Computed values

A Ga atom (bonded to 4 O; 2.89 Å from the defect) at an O vacancy holding one H (charge +1; as H on metal; the missing O was bonded to 2 In, 1 Ga and 1 Zn; nearest metals In at 2.0 Å, Zn at 2.2 Å, In at 2.8 Å, Ga at 3.3 Å and Ga at 3.5 Å) in amorphous InGaZnO4 quenched at 270 K/ps was studied in HSE06 on r2SCAN geometries (remark: such values missed their lab check; a learned potential made the glass; includes a lasting rearrangement of the glass), where its quadrupole interaction constant C_Q of the ⁷¹Ga nucleus equals 10.4 MHz.